| compound | space group | method | result |
|---|---|---|---|
| orthorhombic Sr3Ca2Au | Immm | r2SCAN | density of states at the Fermi energy 0.78 per eV per atom |
| triclinic C11H20N2O3 | P1 | r²SCAN+rVV10 | electron effective mass along an axis tilted 8 degrees from [111] 9.8 m₀; electron effective mass along an axis tilted 18 degrees from [1−10] 14 m₀; electron effective mass along an axis tilted 16 degrees from [11−1] 33 m₀ |
| cubic Rb3Hg4F12 | Im-3 | r2SCAN | nearest-neighbour Hg–F distance 2.25 Å; nearest-neighbour Rb–F distance 3.00 Å |
| orthorhombic Na3BaSr2Sb3 | Amm2 | r²SCAN+rVV10 | DOS effective mass m_d* of the conduction band 0.54 m₀; CB effective density of states at 300 K 1e+19 cm⁻³; energy offset of the second conduction band from the first 0.33 eV; hole effective mass m_p* 0.50 m₀; density-of-states mass m_d* for holes 0.66 m₀; effective DOS N_v (T = 300 K) 1.3e+19 cm⁻³ |
| monoclinic C8H8N2Br2 | C2/m | r²SCAN+rVV10 | electron band mass 1.40 m₀ |
| monoclinic TiMo2C2 | C2/c | r2SCAN | N_3d(E_F) of Ti in states/(eV·Ti atom) 0.50; N_4d(E_F) of Mo in states/(eV·Mo atom) 0.68; N_2p(E_F) of C in states/(eV·C atom) 0.085 |
| orthorhombic Y2NiRh2Si3 | Amm2 | r2SCAN | G 81.1 GPa; elastic modulus 206 GPa; Poisson's ratio 0.27; density 6.47 g cm⁻³; bulk modulus −V(∂P/∂V) 147 GPa; universal anisotropy factor A_U 0.12 |
| orthorhombic La2RhIr | Amm2 | r2SCAN | average imaginary part of the interband relative permittivity (800–2500 nm) 40 |
| cubic LiIn2CrCl6 | Fm-3m | r²SCAN+U | splitting between the top valence band and the next same-spin band 0.00 eV |
| Ca2SnSbO6 | P21/m | r2SCAN | density of states at the Fermi level with spin-orbit coupling 0.09 per eV per atom |
| orthorhombic Sr2Ag5In5 | Pmmm | r2SCAN | reflectance at a wavelength of 450 nm 61 %; reflectance at a wavelength of 550 nm 67 %; reflectance at a wavelength of 633 nm 63 %; reflectance at a wavelength of 650 nm 62 % |
| monoclinic K2NdPmTe4 | P2/m | r²SCAN+rVV10 | ⟨V_Bader⟩(K) 22.3 Å³; ⟨V_Bader⟩(Nd) 21.5 Å³; ⟨V_Bader⟩(Pm) 20.9 Å³; ⟨V_Bader⟩(Te) 51.6 Å³ |
| hexagonal La3Mg3Ir2Pd | P-62m | r2SCAN | CIELAB lightness L* 78; a* coordinate in CIELAB color space 0.00; b* coordinate in CIELAB colour space 0.00; CIE 1976 a,b chroma 0.00 |
| Y2PdGa6 | Fm-3m | r2SCAN | ⟨V_Bader⟩(Y) 16.3 Å³; ⟨V_Bader⟩(Pd) 20.0 Å³; ⟨V_Bader⟩(Ga) 19.2 Å³ |
| orthorhombic NpAm2N4 | Pbam | r2SCAN | maximum spin moment within an atomic sphere 5.39 Bohr magnetons; total energy of the lowest non-AM ordering minus that of the lowest AM ordering -7.0 meV per magnetic atom |
| monoclinic Tl3Nd2DySe6 | C2/m | r²SCAN+rVV10 | enthalpy of formation -1.59 eV atom⁻¹ |